{"compound": "Li2CaGeCl6", "space_group": "C2/c, No. 15", "method": "r2SCAN+rVV10", "shortest Li–Cl bond length [Å]": 2.33, "shortest Ge–Cl bond length [Å]": 2.43, "shortest Ca–Cl bond length [Å]": 2.70}
{"compound": "Li2TlMnCl6", "space_group": "P-1, No. 2", "method": "r2SCAN+U+rVV10", "shortest Mn–Cl bond length [Å]": 2.33, "shortest Li–Cl bond length [Å]": 2.41, "shortest Tl–Cl bond length [Å]": 3.12}
{"compound": "Zr5Ag", "space_group": "P4/mmm, No. 123", "method": "DFT-r2SCAN", "shortest Zr–Ag bond length [Å]": 3.03, "shortest Zr–Zr distance [Å]": 3.16}
{"compound": "NiSe", "space_group": "P-3m1, No. 164", "method": "r2SCAN+rVV10", "shortest Ni–Se bond length [Å]": 2.30}
{"compound": "Nb3N", "space_group": "Pnma, No. 62", "method": "DFT-r2SCAN", "shortest Nb–N bond length [Å]": 2.13}
{"compound": "MnRuSb6", "space_group": "C2/m, No. 12", "method": "r2SCAN+rVV10", "shortest Ru–Sb bond length [Å]": 2.61, "shortest Mn–Sb bond length [Å]": 2.68}
{"compound": "Al4GeS7", "space_group": "Pmn21, No. 31", "method": "DFT-r2SCAN", "shortest Al–S bond length [Å]": 2.18, "shortest Ge–S bond length [Å]": 2.46}
{"compound": "MgFePd4Ga2", "space_group": "P4/mmm", "method": "DFT-r2SCAN", "shortest Fe–Pd bond length [Å]": 2.63, "shortest Pd–Ga bond length [Å]": 2.63, "shortest Mg–Pd bond length [Å]": 2.69}
{"compound": "La2RuPd3Ge4", "space_group": "P-4m2, No. 115", "method": "DFT-r2SCAN", "shortest Pd–Ge bond length [Å]": 2.51, "shortest Ru–Ge bond length [Å]": 2.51, "shortest La–Pd bond length [Å]": 3.26}
{"compound": "Sr2Ni2In", "space_group": "C2/c", "method": "DFT-r2SCAN", "shortest Ni–Ni distance [Å]": 2.43, "shortest Ni–In bond length [Å]": 2.71, "shortest Sr–Ni bond length [Å]": 3.12}
{"compound": "Rh2Sn3S3", "space_group": "R-3, No. 148", "method": "DFT-r2SCAN", "shortest Rh–S bond length [Å]": 2.41, "shortest Rh–Sn bond length [Å]": 2.55}
{"compound": "Rb2Pb(OH)6", "space_group": "R-3, No. 148", "method": "DFT-r2SCAN", "shortest O–H bond length [Å]": 0.98, "shortest Pb–O bond length [Å]": 2.19, "shortest Rb–O bond length [Å]": 2.90}
{"compound": "C11H11Cl4N3OPd", "space_group": "P-1, No. 2", "method": "r2SCAN+rVV10", "shortest N–H bond length [Å]": 1.02, "shortest C–H bond length [Å]": 1.08, "shortest C–O bond length [Å]": 1.22, "shortest C–N bond length [Å]": 1.34, "shortest C–C distance [Å]": 1.37, "shortest H–Cl bond length [Å]": 2.15}
{"compound": "ZrBeSi", "space_group": "P63/mmc", "method": "DFT-r2SCAN", "shortest Be–Si bond length [Å]": 2.15, "shortest Zr–Si bond length [Å]": 2.81}
{"compound": "SrAu6Sn2", "space_group": "P4/mmm, No. 123", "method": "DFT-r2SCAN", "shortest Au–Sn bond length [Å]": 2.72, "shortest Au–Au distance [Å]": 2.89, "shortest Sr–Au bond length [Å]": 3.61}
{"compound": "Sr3ZnAl3Ge2", "space_group": "P-62m, No. 189", "method": "DFT-r2SCAN", "shortest Al–Ge bond length [Å]": 2.87, "shortest Zn–Al bond length [Å]": 2.87, "shortest Sr–Zn bond length [Å]": 3.07}